r2SCAN meta-GGA run on MgNaRbP2O7 [Pna21] finished: energy above hull (E_hull) = 0.0 meV per atom, cohesive energy = 5.13 eV atom⁻¹, theoretical density = 2.83 g/cc
r2SCAN+rVV10 run on AmO8I2 [P21/c] finished: energy above hull (E_hull) = 16 meV per atom, cohesive energy = 3.64 eV atom⁻¹, theoretical density = 6.06 g/cc, formation enthalpy with spin-orbit coupling = -1.099 eV atom⁻¹